When chlorine on the oxygen site (Cl_O) in rutile germanium(IV) oxide (space group P4₂/mnm, #136) is calculated with HSE06, the distance from the Cl atom to its nearest neighbour, Ge (charge +1) is 2.18 Å and the displacement of the Cl atom from the lattice site (charge +1) is 0.09 Å.